wurtzite AlN with Zn on 12.5% of the cation sites and Ti on 12.5% of the cation sites, stress-free, one quasi-random Al36Zn6Ti6N48 cell
functional: DFT (LDA)
longitudinal wave velocity along the c axis at constant electric displacement: 9.22 km/s